Calculated properties

Within r2SCAN, the Cu-for-Mo substitution at the coincidence interface of N-terminated wurtzite AlN(0001̄) on tetragonal MoSi₂(110) (most stable site, one solute atom per 0.71 nm², matched at 4:9 surface cells, rotated by 0.1°, AlN strained by -2.8% and -3.1%) (remark: an idealized interface, with no sites tried inside the AlN) is found to have a shortest Cu-N distance from the solute of 1.99 Å, a shortest Cu-Si distance from the solute of 2.50 Å, a Bader charge of the Cu solute of 0.14 e, a Hirshfeld magnetic moment of the Cu solute of 0.00 μB and a Voronoi volume of the Cu solute of 14.0 Å³.